First-principles data

Formula  Space group  Case  Functional  Remark  Result
Sr5Ti5O13  P-1  -  r2SCAN meta-GGA  with most of the surface rearranged  elongation of the equilibrium morphology 1.04; flatness of the equilibrium crystal habit 1.02; Wulff area fraction of the main facet family 12 %; area-weighted mean surface energy from the Wulff construction 1.083 J m⁻²; energy of formation for a particle 5 nanometres in size -3.117 eV per atom; particle sphericity from the Wulff construction 0.95
orthorhombic Co₂MoTa₃  No. 42  -  r2SCAN meta-GGA  -  mean atomic volume 15.0 A^3/atom
V2InC  P63/mmc  -  r2SCAN meta-GGA  -  shear modulus G 113 GPa; modulus of elasticity 276 GPa
(310) tetragonal PbTi₄ surface  No. 87  -  r2SCAN meta-GGA  -  work function Φ 4.00 eV
orthorhombic K₂Pt₂Sn  No. 71  -  r2SCAN+rVV10  -  magnetization M 0.00 μ_B/atom
cubic C₃Sc₄  No. 220  -  r2SCAN+rVV10  -  formation energy per atom -0.67 eV per atom
monoclinic ordered SnTe₀.₂₅Se₀.₇₅  No. 6  -  HSE06 hybrid DFT  -  calculated band-gap energy 0.80 eV
(001) orthorhombic AgCuIn₂S₈Sn₂ surface  No. 20  -  r2SCAN+rVV10  -  surface energy 0.55 J m⁻²
LiBi  P4/mmm  -  r2SCAN+rVV10  -  elongation of the equilibrium morphology 1.14; flatness of the equilibrium crystal habit 1; area-weighted mean surface energy from the Wulff construction 0.48 J m⁻²; energy of formation for a particle 5 nanometres in size -0.315 eV per atom; particle sphericity from the Wulff construction 0.92
hexagonal AgBiNa  No. 187  -  r2SCAN+rVV10  with spin-orbit coupling  E_compound − E_competing phases 76 meV/atom
FeNi5Al2  Pbam  (010) surface  r2SCAN meta-GGA  -  work function Φ 4.34 eV
ScZr6N8  Fm-3m  -  a learned potential, on slabs that it relaxed and DFT didn't  -  area-weighted surface energy of the Wulff shape (MLIP-relaxed slabs, no DFT relaxation) 1.80 J m⁻²; percentage area of the dominant form in the equilibrium habit, from slabs optimised with a machine-learned interatomic potential and not DFT 93.9 %; flatness of the Wulff construction from slabs optimized with a machine-learned interatomic potential and not with DFT 1; equilibrium morphology elongation (slabs optimised with an ML potential, not with DFT) 1; sphericity of the equilibrium crystal shape from slabs relaxed with a machine-learning potential rather than DFT 0.82